* AlIn2N3 in P-3m1: r2SCAN meta-GGA elastic constant C33 449.9 GPa, elastic constant C44 115.7 GPa, Poisson's ratio (Hill average) 0.258, longitudinal speed of sound in a polycrystal 7.077 km/s, transverse speed of sound in a polycrystal 4.041 km/s, elastic Debye temperature 597.7 K
* barium tin oxide (BaSnO2) in No. 99, under biaxial strain of -0.75% in the (001) plane: HSE03 calculated band gap 1.46 eV
* S2Se2TiZr, nanosheet, +2% in-plane uniaxial strain perpendicular to the shortest lattice vector: DFT (PBE) electron affinity 5.52 eV
* lead titanium hafnium oxide (PbTi2HfO6) in No. 123: DFT (PBE) (remark: doubtful) density of states within about 0.2 eV of the Fermi level 0.364 states/eV per atom
* gallium aluminum antimonide (GaAl2Sb3) in No. 44, -1% [010] uniaxial strain: HSE06@PBE calculated smallest direct gap 1.305 eV
* BMgNaO3 in No. 15, +1% [100] uniaxial strain, lateral dimensions fixed: DFT (PBE) hole mass (harmonic mean over directions) 1.595 m_e, energy relative to the unstrained cell 0.676 meV/atom, uniaxial stress, positive in tension 2.327 GPa
* ZrTiV2O8 in C222, -1% uniaxial strain along [100]: DFT (PBEsol) net magnetic moment 0.16 μB per atom
* Cd4S7SeZn4 in No. 156: Stillinger-Weber (force field) elastic constant C44 33.83 GPa